Calculated properties

Compound, Symmetry, Functional, Volume at 300 K from a machine-learned potential including vibrational effects [Å^3/atom]
Mn3Co4As4, "P-43m, No. 215", "a learned potential, at 300 K with vibrations, on a structure that the potential relaxed and DFT didn't", 15.29